{"formula": "NaAu4In2", "sg": "I4/mmm", "xc": "r2SCAN", "formation energy [eV atom⁻¹]": -0.27}
{"formula": "W4Sr7O19", "sg": "C2/m", "xc": "r2SCAN+rVV10", "formation energy [eV atom⁻¹]": -3.01}
{"formula": "In2BaTe2S2", "sg": "Cccm", "xc": "r2SCAN+rVV10", "formation energy [eV atom⁻¹]": -1.10}
{"formula": "CdPb2TeO6", "sg": "C2/c", "xc": "r2SCAN", "formation energy [eV atom⁻¹]": -1.27}
{"formula": "PdBa2K", "sg": "P-3m1", "xc": "r2SCAN+rVV10", "formation energy [eV atom⁻¹]": -0.30}
{"formula": "Al24Ti7Sc", "sg": "P4/mmm", "xc": "r2SCAN", "formation energy [eV atom⁻¹]": -0.42}
{"formula": "RuNiYGe2", "sg": "I-4m2", "xc": "r2SCAN", "formation energy [eV atom⁻¹]": -0.69}
{"formula": "ZrHf3N", "sg": "Pmn2_1", "xc": "r2SCAN", "formation energy [eV atom⁻¹]": -0.84}
{"formula": "CuZr2As", "sg": "P2_1/m", "xc": "r2SCAN", "formation energy [eV atom⁻¹]": -0.81}
{"formula": "ZnY2Si3", "sg": "Imm2", "xc": "r2SCAN", "formation energy [eV atom⁻¹]": -0.72}
{"formula": "InBaLi2", "sg": "Pmmn", "xc": "r2SCAN", "formation energy [eV atom⁻¹]": -0.31}
{"formula": "ordered CdSnSb0.5As1.5", "sg": "C2", "xc": "r2SCAN+rVV10", "formation energy [eV atom⁻¹]": -0.14}
{"formula": "Ni2MgO4", "sg": "I4_1/amd", "xc": "r2SCAN+U+rVV10", "formation energy [eV atom⁻¹]": -1.55}
{"formula": "Mn2USi2", "sg": "I4/mmm", "xc": "r2SCAN", "formation energy [eV atom⁻¹]": -0.47}
{"formula": "ZrLi2N2", "sg": "P-3m1", "xc": "LDA", "formation energy [eV atom⁻¹]": -1.43}
{"formula": "AlZnSbTe", "sg": "R3m", "xc": "r2SCAN+rVV10", "formation energy [eV atom⁻¹]": -0.37}
{"formula": "MnCd4Ag7Si4S16", "sg": "P1", "xc": "r2SCANh", "formation energy [eV atom⁻¹]": -0.60}
{"formula": "ordered Mg0.25Zn0.75Se", "sg": "P-43m", "xc": "r2SCAN", "formation energy [eV atom⁻¹]": -0.99}
{"formula": "Ru2CaO6", "sg": "P-31m", "xc": "r2SCAN", "formation energy [eV atom⁻¹]": -1.66}
{"formula": "In3Y6O", "sg": "Cmc2_1", "xc": "r2SCAN", "formation energy [eV atom⁻¹]": -0.98}
{"formula": "VGdF6", "sg": "Fm-3m", "xc": "r2SCAN+U", "formation energy [eV atom⁻¹]": -3.74}
{"formula": "Cu15La16NaSb32", "sg": "I-42m", "xc": "r2SCAN+rVV10", "formation energy [eV atom⁻¹]": -0.84}
{"formula": "Pb2Bi2Se5", "sg": "P-3m1", "xc": "r2SCAN+rVV10", "formation energy [eV atom⁻¹]": -0.54}
{"formula": "In15AlSb16", "sg": "Cm", "xc": "r2SCANh", "formation energy [eV atom⁻¹]": -0.28}
{"formula": "VZr6Y17O36", "sg": "P1", "xc": "r2SCAN", "formation energy [eV atom⁻¹]": -3.65}
{"formula": "RbCr3O8", "sg": "C2/m", "xc": "r2SCAN+rVV10", "formation energy [eV atom⁻¹]": -2.09}
{"formula": "InPd2Sr", "sg": "P6_3/mmc", "xc": "r2SCAN", "formation energy [eV atom⁻¹]": -0.69}
{"formula": "MgKAs", "sg": "P4/nmm", "xc": "r2SCAN", "formation energy [eV atom⁻¹]": -0.85}
{"formula": "rooseveltite (BiAsO4)", "xc": "r2SCAN", "formation energy [eV atom⁻¹]": -1.42, "experimental value": "BiAsO4 (phase not stated): formation enthalpy -795.21 kJ/mol (298.15 K)"}
{"formula": "Sr16Ge15VO48", "sg": "Fm-3m", "xc": "r2SCANh", "formation energy [eV atom⁻¹]": -2.49}
{"formula": "Pd5Zn2As", "sg": "Pbam", "xc": "r2SCAN", "formation energy [eV atom⁻¹]": -0.48}
{"formula": "SnNi2Gd2", "sg": "Immm", "xc": "r2SCAN+rVV10", "formation energy [eV atom⁻¹]": -0.57}